According to optB88-vdW, BiSbSeTe2 (R3m, rhombohedral) has a ΔE_f of -0.27 eV/atom.

According to PBEsol, IrCoAl2 (P4/mmm, tetragonal) has a ΔE_f of -0.76 eV/atom.

At the PBEsol level, Ga4AlN2Sb3 (R3m) shows a ΔE_f of 0.19 eV/atom.

At the MACE-MPA-0 (machine-learned potential) level, half-Heusler TiNiGe shows a ΔE_f of -0.63 eV/atom.

At the optB88-vdW level, LiMgPtSn (F-43m, cubic) shows a ΔE_f of -0.67 eV/atom.

At the PBEsol level, TaTiCSi (R3m, rhombohedral) (remark: doubtful: it includes the strain energy of another functional's geometry) shows a ΔE_f of -0.64 eV/atom.

According to SevenNet-l3i5 (machine-learned potential), AuAlSb4O12 (P2/m) has a ΔE_f of -1.28 eV/atom.

According to PBE, Hf4AlC3 (P63/mmc) has a ΔE_f of -0.88 eV/atom.

According to PBE, L12 Fe3Ni has a ΔE_f of 0.05 eV/atom.

According to MACE-MPA-0 (machine-learned potential), ScBiO2S (I4mm, tetragonal) has a ΔE_f of -2.01 eV/atom.

At the MACE-MPA-0 (machine-learned potential) level, CoInSn2 (P-6m2) shows a ΔE_f of 0.04 eV/atom.

According to PBE+D3(BJ), TiSnPtSe6 (Cm, monoclinic) has a ΔE_f of -0.59 eV/atom.